Compound; Symmetry; System; Theory; Result
cotunnite HfO2; Pnma; -; DFT (PBEsol); m_h* (harmonic average over directions) 0.999 m₀
cadmium indium selenide; Fd-3m, cubic; using the CdIn2S4 cell parameters; DFT (PBE); "mean distance to the closest neighbouring atom 2.576 Å; average distance from the Se site to its 4 nearest neighbors 2.637 Å"